Simulation summary

[HSE06 on r2SCAN+rVV10 geometries] perovskite LaLuO3, (001) film at 0% biaxial strain, space group Pnma (remark: not checked against measurements; 4f levels left out): calculated band gap = 6.59 eV
[PBE0-D4//rev-vdW-DF2] solid Ti(C7H13BN)Cl3, molecular crystal, space group P21, 2 formula units per primitive cell (remark: the same calculation in rev-vdW-DF2 missed its lab check on differences between like compounds; melting and decomposition are ignored; this method overstates metal-organics' vapor pressures, on average over tenfold): log10 of the vapor pressure in Pa (25 °C) = 0.9, log10 of the vapor pressure in Pa (50 °C) = 2.1, log10 of the vapor pressure in Pa (100 °C) = 3.9, log10 of the vapor pressure in Pa (150 °C) = 5.3, sublimation temperature at a vapor pressure of 1 Torr = 324 K
[CCSD(T)//ωB97X-D3(BJ)] the gas-phase dissociative ionization e⁻ + BEtCl2 → BEtCl + Cl⁺ + 2 e⁻ (remark: not checked against measurements): thermochemical threshold energy at 0 K = 18.10 eV
[CCSD(T)//ωB97X-D3(BJ)] the gas-phase dissociative electron attachment e⁻ + AlMe2(NEtMe) → AlMe(NEtMe) + CH3⁻ (remark: not checked against measurements): thermochemical threshold energy at 0 K = 3.52 eV
[HSE06 on r2SCAN geometries] indium gallium oxide (amorphous, 2 In per 1 Ga), O atom (bonded to 4 In; 3.80 Å from the defect) at interstitial H (charge -1; as a hydroxyl; nearest metals Ga at 2.4 Å, In at 2.6 Å, In at 2.6 Å, Ga at 2.8 Å and In at 2.9 Å) (remark: such values missed their lab check; a learned potential made the glass; metals trap two of the electrons, and in HSE06 such forms are almost never as stable as charge +1): quadrupole coupling C_Q of ¹⁷O = 1.93 MHz
[r2SCAN] amorphous In-Ga-Zn oxide (In:Ga:Zn = 2:1:2), O atom (bonded to 1 Ga and 2 Zn; 3.53 Å from the defect) at an O vacancy (charge 0; the missing O was bonded to 1 In, 1 Ga and 2 Zn; nearest metals Zn at 1.5 Å, Ga at 1.7 Å, In at 1.9 Å, Zn at 2.6 Å and Zn at 3.6 Å) (remark: such values missed their lab check; a learned potential made the glass): quadrupole coupling C_Q of ¹⁷O = 4.33 MHz, field-gradient asymmetry η = 0.66
[rev-vdW-DF2] dissociation of adsorbed CH₃N into adsorbed CH₃ and N on W(110): C-N distance in the transition state (breaking bond) = 2.04 Å, magnitude of the transition state's imaginary frequency (rigid slab) = 628 cm-1, net Bader charge on the adsorbate in the transition state = -1.19 e, zero-point correction to the forward barrier = -0.12 eV
[PBE0-D3(BJ)] gas-phase reaction MoO(OiPr)4 → MoO(OiPr)3 + OiPr: Mo-O distance to the leaving ligand in the reactant = 1.903 Å, total Wiberg-Mayer bond order to the leaving ligand = 0.78, relaxed force constant of the bond that breaks = 296 N/m, Bader charge on the leaving ligand in the reactant = -0.53 e, electronic dissociation energy to unrelaxed fragments = 397 kJ/mol
[r2SCAN] 2H-AlN, Hf–O defect pair (Hf_Al–O_N), most favourable atomic arrangement for each defect charge (remark: not checked against measurements): lowest principal value of the elastic dipole (positive if it expands the crystal) (charge +1, Fermi level at the valence band top) = 7.6 eV, middle principal value of the elastic dipole (positive if it expands the crystal) (charge +1, Fermi level at the valence band top) = 9.5 eV, highest principal value of the elastic dipole (positive if it expands the crystal) (charge +1, Fermi level at the valence band top) = 15.6 eV
[PBEsol on rescaled r2SCAN geometries] Al₃Ti in I4/mmm, no. 139, self-supporting film (orientation (112), thickness 1.14 nm), D022 structure, 5 atomic layers, 300 K, current along [1-10] (remark: not checked against measurements; functionals differ widely on its moments): ballistic conductance per width (Fermi level shifted by -0.2 eV) = 6.49 G₀/nm, ballistic conductance per width (Fermi level shifted by -0.1 eV) = 5.41 G₀/nm, ballistic conductance per width (Fermi level shifted by +0.1 eV) = 5.08 G₀/nm, ballistic conductance per width (Fermi level shifted by +0.2 eV) = 5.18 G₀/nm
[LAK on r2SCAN geometries] amorphous In-Ga-Zn oxide (In:Ga:Zn = 2:1:1), O atom (of a hydroxyl; neighbours Zn at 2.05 Å (which has 5 O), Zn at 2.11 Å (5 O), In at 2.23 Å (5 O); H at 0.976 Å; 0.98 Å from the defect) at interstitial H (charge -1; as a hydroxyl; nearest metals Zn at 2.5 Å, Zn at 2.6 Å, Ga at 2.7 Å, In at 2.8 Å and Ga at 3.0 Å) (remark: such values missed their lab check; a learned potential made the glass; the structure isn't a minimum in HSE06; metals trap two of the electrons, and in HSE06 such forms are almost never as stable as charge +1; includes a lasting rearrangement of the glass): quadrupole coupling C_Q of ¹⁷O = -5.75 MHz, field-gradient asymmetry η = 0.43
[B2GP-PLYP-D3(BJ)//ωB97X-D3(BJ)] gas-phase dissociative ionization e⁻ + TiF4(NCMe) → TiF3(NCMe)⁺ + F + 2 e⁻, NCMe: acetonitrile (remark: not checked against measurements): thermochemical threshold energy at 0 K = 12.19 eV
[r2SCAN+rVV10] one Ti adatom on freestanding monolayer h-BN with a ring vacancy of six atoms whose 6 edge atoms each bear one H, at its adsorption site (remark: this method missed its lab check): distance from the sheet's mid-plane = 1.94 Å
[r2SCAN] interstitial Ga atom in porous organosilicate glass (SiCOH) with two methyls per three Si atoms, energetically preferred site of each cell, arithmetic mean over cells (remark: not checked against measurements; the glass is a bond-switching model): transition level above valence band (+1/0) = 4.15 eV
[r2SCAN+rVV10] wurtzite AlN with 33.3% Y on the cation sublattice, (0001) film, +2% epitaxial strain, one Al₃₂Y₁₆N₄₈ SQS supercell (remark: not checked against measurements): longitudinal sound speed along c at open circuit = 7.92 km/s
[HSE06] θ-Al₂O₃ in C2/m, no. 12, Al vacancy (V_Al), charge state -2, total spin 1/2, Al site with CN = 4 (avg. Al–O 1.77 Å), point group ≈ Cs: net spin on all the Al atoms = -0.01 electrons, net spin on all the O atoms = 1.01 electrons
[CCSD(T)//ωB97X-D3(BJ)] gaseous Ga(CF3), name: (trifluoromethyl)gallium: vertical ionization energy = 9.30 eV
[HSE06 on r2SCAN geometries] gallium zinc oxide (amorphous, 2 Ga per 1 Zn), O vacancy (charge +1; the missing O was bonded to 2 Ga and 1 Zn; nearest metals Ga at 1.4 Å, Ga at 1.8 Å, Zn at 2.6 Å, Ga at 3.5 Å and Zn at 3.6 Å) (remark: not checked against measurements; a learned potential made the glass; this form is never the stable one in HSE06): standard deviation of the whole ESR pattern from In, Ga and H hyperfine splittings = 53.2 mT, standard deviation of the whole ESR pattern from In, Ga and H hyperfine splittings (without the nucleus that adds most) = 36.5 mT, participation ratio of the spin (as a share of a cell of about 170 atoms) = 0.044
[r2SCAN + transition-state theory with r2SCAN vibrations] Ru₂Si in Pnma, no. 62, Ru self-interstitial (Ruᵢ) (remark: this method missed its lab check on diffusion in compounds; its lowest form is Ru on Si's site plus Si interstitial; a lower path may exist): log10 of the defect's own diffusion coefficient in cm²/s at 300 °C (along a) = -12.0
[BEEF-vdW on rescaled rev-vdW-DF2 geometries] Al in place of one Si atom 0.3 Å below the Si-terminated C49-TiSi2(021) surface, axes a < c < b (remark: the same calculation in rev-vdW-DF2 missed its lab check on pure metals; the real surface would probably be partly covered by its own adatoms): substitution energy (Al taken from solid Al, Si returned to solid Si) = 0.31 eV, segregation energy (from the like site 5.1 Å deep, negative if this site is favored) = 0.17 eV
[PBE0-D3(BJ)//ωB97X-D3(BJ)] gas-phase dissociative ionization e⁻ + ZrCl2(NEtMe) → ZrCl(NEtMe) + Cl⁺ + 2 e⁻ (remark: not checked against measurements; a ground state's spin is unsure): thermochemical threshold energy at 0 K = 18.31 eV
[ωB97M-V//ωB97X-D3(BJ)] gaseous AlCl(NMe2)2, name: chlorobis(dimethylamido)aluminium: vertical ionization energy = 8.27 eV
[LAK + Boltzmann transport with a constant mean free path] LuPtGe in Pnma, no. 62, DFT-r2SCAN optimised structure, b_0 < a_0 < c_0 (remark: not checked against measurements): transverse orbital magnetoresistance Δρ/ρ (averaged over three axes, with field times mean free path at 100 T nm) = 2.2 %, transverse orbital magnetoresistance Δρ/ρ (averaged over three axes, with field times mean free path at 1000 T nm) = 46 %, longitudinal orbital magnetoresistance Δρ/ρ (averaged over three axes, with field times mean free path at 100 T nm) = 1.4 %, longitudinal orbital magnetoresistance Δρ/ρ (averaged over three axes, with field times mean free path at 1000 T nm) = 24 %
[r2SCAN ΔSCF] diamond cubic Si, B interstitial (Bᵢ), charge +1, atom: B with 5 Si at 2.02 to 2.25 Å, part of the defect (remark: such values missed their lab check, which had only other elements; one k-point can split like atoms by about 0.3 eV): core-level B 1s binding-energy shift (relative to B on Si's site at charge -1) = 1.74 eV, initial-state part of the B 1s shift (relative to B on Si's site at charge -1) = 1.88 eV, final-state (screening) part of the B 1s shift (relative to B on Si's site at charge -1) = -0.14 eV